lithium iron silicate (Li2FeSiO4) [P21/c, No. 14] by PBEsol+DMFT at 600 K -> magnetic-ion PDOS normalized to the total DOS at the poorer DMFT gap edge (0 when the gap is absent or determined by a wide band) 0.00 %
TlPb2BiSe4 [P4/mmm, No. 123] by r2SCAN+rVV10 -> cell volume per atom 28.4 A^3/atom
BaAgZnO3 [P1, No. 1] by DFT (r2SCAN) -> cell volume per atom 17.8 A^3/atom
MoCo3Ni3 [P63/mmc] by DFT (r2SCAN) -> net magnetic moment μ 0.96 μ_B/atom
In7GaP8 [F-43m, No. 216] by r2SCAN+rVV10 -> theoretical density 4.70 g/cc, decomposition energy (negative if stable) 14 meV/atom, E_coh per atom 3.48 eV/atom
InMoO [P2/m, No. 10] by DFT (r2SCAN) -> cell volume per atom 16.8 A^3/atom
La2AcMnPO3Te [P4/nmm, No. 129] by hybrid DFT (HSE06) -> formation energy from the elements -2.71 eV/atom
Li2C2O4·10H2O [P-1, No. 2] by hybrid DFT (HSE06) -> calculated smallest valence-to-conduction band separation at the same k-point 5.33 eV
FeP3N6 [Fdd2, No. 43] by r2SCAN+rVV10 -> cell volume per atom 11.1 A^3/atom
Sc3PdH4 [P4/mmm] by DFT (r2SCAN) -> bulk modulus B 107 GPa
SrSb2Te4 [I4/mmm, No. 139] by DFT (r2SCAN) -> cell volume per atom 34.6 A^3/atom
VW [Fd-3m, No. 227] by DFT (r2SCAN) -> formation energy from the elements -0.08 eV/atom